Computed values

PBE0-D3(BJ)/SMD//B3LYP-D4 with no outer waters gives the aqueous conversion of [Bi(C3H4N2)(OH)(H2O)4]²⁺ (pentagonal pyramidal, singlet, ligand bound by 1 ring N, protonated at ring N) to [Bi(C3H4N2)(OH)(H2O)5]²⁺ (pentagonal bipyramidal, singlet, ligand bound by 1 ring N, protonated at ring N) (balanced by liquid water; ligand, in any protonation state: pyrazole) (remark: not checked against measurements) a standard ΔG at 25 °C of 3.6 kJ/mol. HSE06-D3//r2SCAN+rVV10 predicts that MoF<sub>6</sub> on non-crystalline SiO<sub>2</sub> with 2.1 O–SiMe3 and 2.1 OH per nm² (molecular adsorption, coverage 0.69 nm⁻²) (remark: not checked against measurements; distant slab atoms move, so it may depend on the cell's size; one small patch, and a learned potential made the glass; the surface is metastable, as it has a lower form; at best metastable, as a reacted form is lower in r2SCAN+rVV10) has an adsorption energy, defined as E(adsorbate/surface) − E(surface) − E(free adsorbate) of -0.43 eV. r2SCAN with semicore states predicts that an In atom (bonded to 6 O at 2.09 to 2.24 Å) in amorphous In2O3 (defect-free, quenched sample 1) (remark: such values missed their lab check, which had only other elements; a learned potential made the glass) has a C_Q(¹¹⁵In) of -106 MHz. rev-vdW-DF2 gives adsorbed CHCHCHCHC on Ni–Si-terminated NiSi(010) (lattice constants ordered b < a < c) (remark: the surface itself rearranges) a q<sub>Bader</sub>(ads) of -2.39 e, a work function shift on adsorption at 1 adsorbate per 1.16 nm² of -0.56 eV and an ω<sub>max</sub> of the adsorbate (harmonic) of 3076 cm^-1.